DFT results

aqueous [Cu(C6H5O2)(H2O)3]⁺, square pyramidal, doublet, ligand bound by 1 phenolic O and 1 phenolic OH, protonated at coordinated phenolic O; ligand, in any protonation state: catecholate by ωB97M-V/SMD//B3LYP-D4 with no outer waters → Wiberg bond order from Cu to the ligand's phenolic O 0.32, Wiberg bond order from Cu to the ligand's phenolic OH 0.15, Cu–O_w Wiberg bond index (min) 0.07, highest WBI among the Cu–H2O bonds 0.17